At the DD-PBE0 on HSE06 geometries level, the Cl-Ga pair (Cl_O–Ga_Zr) in monoclinic ZrO2 (P2_1/c) (charge -1, spin 1/2, on the O site with 3 Zr at a mean 2.09 Å, about C1 symmetry, nucleus: Zr with 7 O at 2.07 to 2.27 Å, 3.18 Å from the atom with the most spin) (remark: hardly checked against measurements for such a metal; this charge is never the stable one; the orbital term is left out, and may be large; the isotropic part lacks core polarization) shows an axial ⁹¹Zr hyperfine coupling b (A∥ = a + 2b) of -6.94 MHz.